First-principles data

* regular Si atom (as a self-trapping site) near the interface of SiO2 on Si(001) (model 3), 4.1 Å into the amorphous SiO2 from interface 2, at a site bonded to 4 O: HSE06 (remark: one site in one model; shallow levels aren't counted) stable charge across the gap of Si 0.00 e
* N_2O≡Sb in place of N_2O≡Si• near the interface of Si₄O₅N₂ on Si(001), 4.1 Å into the amorphous Si4O5N2 from interface 1: HSE06 (remark: one site in one model; shallow levels aren't counted) stable charge across the gap of Si 0.00 e